Simulation summary

formula & symmetry & method & magnetization M [μB/atom] \\
\hline
Pd$_5$Ba$_2$Ge$_4$ & Cmce, #64 & DFT-r2SCAN & 0.00 \\
Pd3Cu2Au4Sn & Cmmm & r2SCAN+rVV10 & 0.00 \\